Calculated properties

- bilayer of GaSe-type GaInS2 (S-Ga-In-S from the bottom) on GaSe in AbbA AbbA stacking, atomic planes listed from the bottom, A/B/C for anions, layers strained to share one in-plane unit cell: rev-vdW-DF2 (remark: not checked against measurements) potential step (top vacuum minus bottom vacuum) -297.4 mV
- PtSSe/PtSe2 heterobilayer (top/bottom) in AbC/CaB stacking, upper layer S-Pt-Se bottom to top, atomic planes listed from the bottom, A/B/C for anions, layers strained to share one in-plane unit cell: HSE06-D3(BJ) on r2SCAN+rVV10 geometries (remark: not checked against measurements) potential step (top vacuum minus bottom vacuum) 726.3 mV